According to HSE06 hybrid DFT, the (110) face of tetragonal Mg₂SSe [I4̄2d] (6.1 Å film) has an electron affinity of 2.8 eV.
According to r2SCAN meta-GGA, a neutral vacancy on the Ca sublattice in trigonal CaPtP [P3̄m1] (54-atom cell) has a mean outward shift of the defect site's first shell of neighbours of 0.001 Å and a largest shift of a host atom of 0.210 Å.
At the LDA+U level, the (0001) face of trigonal Ba₂NiF₆ [P3̄m1] (9.0 Å film) shows a largest spin moment on one atom of 1.727 μB.
At the PET-OMat-S (machine-learned potential) level, orthorhombic Ca₂IrRhZn₄ [Amm2] (remark: doubtful: the cell and its end members may not have kept one structure) shows an energy of mixing from CaRhZn2 and CaIrZn2 in the Cmcm structure of -1.105 meV/atom.
At the HISS level, the (010) face of monoclinic YScIn₂N₄ [P2₁/m] (8.3 Å film) shows a computed band gap of 1.3 eV.
According to MACE-MPA-0 (machine-learned potential), a neutral vacancy on the Ge sublattice (10-fold site) in orthorhombic LaGe₅ [Immm] (24-atom cell, Ge-rich) has a formation energy of 0.0 eV.
At the HSE06 hybrid DFT level, the (110) face of tetragonal AuZn₂Ga [P4/mmm] (7.4 Å film) (remark: doubtful) shows a work function of 4.4 eV.
According to BLYP, Ti substituting for Cr in a sheet of CrI3 (1 in 8) has an ionization potential of 4.9 eV.
At the DFT (PBEsol) level, tetragonal Mn₆FePt [P4/mmm] (remark: doubtful) shows a lattice constant a of 3.580 Å and a lattice constant c of 7.065 Å.
According to TASK, the (001) face of tetragonal LaZr₈ [I4/mmm] (9.0 Å film) (remark: doubtful) has a density of states within about 0.2 eV of the Fermi level of 1.329 states/eV per atom.
According to r2SCAN meta-GGA, the (101) face of tetragonal Zr₄Ru [I4/m] (12.1 Å film) has a surface energy of 2.0 J/m2.
According to HSE06 hybrid DFT, monoclinic RbCaVI₄Cl₂ [C2] has a computed band gap of 2.2 eV.
At the HSE06 hybrid DFT level, a neutral vacancy on the Rh sublattice in tetragonal MgRhCo₂C [P4/mmm] (30-atom cell) (remark: doubtful: the run may have ended in a false, metastable or unconverged electronic or spin state) shows a density of states within about 0.4 eV of the Fermi level of 0.230 states/eV per atom, a spin polarisation near the Fermi level of 8.87 %, a net spin moment of the cell of 16.33 μB and a largest spin moment on one atom of 1.754 μB.
According to HSE03, a (110) film of Ba2ZnIn (about 14 Å thick) has a computed band gap of 0.0 eV.
According to HSE06 hybrid DFT, the (110) face of monoclinic Ti₆C₃O₂ [C2/m] (4.3 Å film) has a density of states within about 0.2 eV of the Fermi level of 0.376 states/eV per atom.
At the LDA+SOC level, the (100) face of tetragonal Co₃Pd [I4/mmm] (3.6 Å film) shows a density of states within about 0.2 eV of the Fermi level of 1.500 states/eV per atom, a largest spin moment on one atom of 1.876 μB and a largest orbital moment on one atom, in size of 0.098 μB.
According to HSE06 hybrid DFT, tetragonal Hf₃Si [I4/mmm] has a density of states within about 0.4 eV of the Fermi level of 0.510 states/eV per atom.
According to r2SCAN meta-GGA, a neutral Se-on-Sb antisite defect (3-fold site) in triclinic KSb₂Se₄ [P1̄] (28-atom cell, from the pure elements) (remark: doubtful: it includes the strain energy of another functional's geometry) has a formation energy of 1.7 eV.
At the HSE06 hybrid DFT level, tetragonal Mg₂Rh₄AlSi [P4/mmm] shows a volume of 13 Å³/atom.
At the DFT (PBEsol) level, a Rh atom occupying a Ga lattice site in wolframite-type gallium tantalate (1 in 4) shows a substitution energy of 3.1 eV.
According to DFT-LDA, monoclinic AsP₅ [Cm] (remark: doubtful: it includes the strain energy of another functional's geometry) has a formation energy of 0.1 eV/atom.
At the DFT (PBEsol) level, an Au atom occupying a Pt lattice site in rhombohedral Ca₂Pt₃Sn [R3̄m] (1 in 12) shows a density of states within about 0.4 eV of the Fermi level of 0.448 states/eV per atom.
At the SCAN+rVV10 level, a Cl atom occupying a Se lattice site (next to 1 Cd, 2 In and 1 Li) in monoclinic LiCdInSe₃ [Cm] (1 in 18) (remark: doubtful: it includes the strain energy of another functional's geometry) shows a substitution energy of 0.4 eV.
According to r2SCAN meta-GGA, RbIrTe2 [R-3m] has an electron effective mass of 0.25 m_e.
At the DFT (PBEsol) level, Bi substituting for Si (next to 2 C) in SnSi4C2Ge3 [Cm] (1 in 12) shows a density of states within about 0.4 eV of the Fermi level of 0.179 states/eV per atom.
At the r2SCAN meta-GGA level, the (001) surface of SrCuS2 [Cmcm] (9.0 Å film) shows a mean distance to the nearest neighbour of 2.392 Å, a distance between the film's outermost nuclei of 7.037 Å and a shortest distance between two atoms of 2.183 Å.
At the BEEF-vdW level, monoclinic Zr₅TiN [Cm] shows a formation energy of -0.5 eV/atom.
According to DFT (PBEsol), a neutral vacancy on the In sublattice (3-fold site) in triclinic La₃Rh₂In₃ [P1̄] (32-atom cell, from the pure elements) has a formation energy of 2.2 eV.
At the r2SCAN meta-GGA level, a Ni atom occupying an Al lattice site (11-fold site) in ε-Fe₅Al₈ (1 in 16) shows a lattice constant a of 8.770 Å, a mean distance from the doped site to its 11 nearest neighbours of 2.577 Å and a change in volume per atom of -0.252 %.
At the r2SCAN meta-GGA level, a neutral vacancy on the N sublattice in trigonal Ca₉In₃N₂ [P3̄m1] (28-atom cell) shows a density of states within about 0.4 eV of the Fermi level of 0.784 states/eV per atom.
According to r2SCAN+SOC, the (112̄0) face of rhombohedral Ti₄C₃Bi [R3̄m] (6.3 Å film) has a surface energy of 2.3 J/m2.
According to DFT (PBEsol), the neutral Al self-interstitial in hexagonal Pd₅Al₃ [P6₃/mcm] (32-atom cell, Al-rich) has a formation energy of -1.1 eV.